1. CrGaAl$_{2}$ (space group I4/mmm): vdW-DF-cx density of states within about 0.4 eV of the Fermi level 0.359 states/eV per atom, largest spin moment on one atom 1.582 μB